Computed values

crystal & space group & case & functional & remark & theoretical band gap [eV] & observed \\
\hline
Sr5N2Se2 & No. 12 & - & N12-SX & - & 1.51 & - \\
TaMnSe5 & No. 11 & under uniaxial strain of -0.75% in the [010] direction & HSE12s & not the ground state & 0.00 & - \\
Fe5Pb & No. 123 & collinear AFM, moments changing sign from one (110) plane to the next & HSE & - & 0.00 & - \\
Fe3N2 & R-3c & spins 120° order & GGA-PBEsol & - & 0.00 & - \\
Mg2AlSbN4 & No. 31 & under uniaxial strain of -1.5% in the [001] direction & HSE & - & 3.12 & - \\
Ta2Ni2Au & P4/mbm & - & HISS & - & 0.00 & - \\
tin ditelluride & No. 205 & - & HSE & doubtful & 0.21 & - \\
KMgCuTe2 & P2/c & - & HLE16 & - & 3.35 & - \\
Ba6MgPbO2 & No. 225 & - & MS0 & - & 0.00 & - \\
NbAu & No. 123 & - & r²SCAN-L & - & 0.00 & - \\
monoclinic benzene (C6H6) & P21/c & at 1.5 GPa & HSE06+D3 & - & 5.15 & - \\
Ca2Ni6SnC & No. 166 & under biaxial strain of -1.2% in the (0001) plane & r²SCAN & - & 0.00 & - \\
CaWMnP2 & No. 119 & - & MS-PBEl & - & 0.00 & - \\
K2CdSiTe4 & I-42m & +3% biaxial strain in the (110) plane, other dimensions held & HSE & - & 1.99 & - \\
Sn2TiS3Te3 & No. 156 & - & HSE & - & 0.00 & - \\
Ni3Sb2 & Ibam & +2% biaxial strain in the (001) plane, other dimensions held & HSE & - & 0.00 & - \\
zinc selenide & No. 160 & under biaxial strain of +1.5% in the (0001) plane & HSE & - & 2.22 & ZnSe (F-43m): band gap 2.7 eV (p-type) \\
VRh3 & Pm-3m & -0.8% biaxial strain in the (001) plane & GGA-PBEsol & - & 0.00 & - \\
Sr5Cu & P4/mmm & - & HSE & - & 0.00 & - \\
Sr4GaSi3 & Pmm2 & +1% uniaxial strain along [001] & r²SCAN & - & 0.00 & - \\
Hg2Cd4S3Se3 & No. 156 & under biaxial strain of -0.8% in the (0001) plane & HSE & - & 0.98 & - \\
Mg3ZnV2O8 & R-3m & -2.4% uniaxial strain along [0001] & r²SCAN & - & 0.00 & - \\
La3Pt2N3P2 & No. 139 & - & HISS & - & 0.00 & - \\
KSbTe2 & No. 160 & - & WC & - & 0.59 & - \\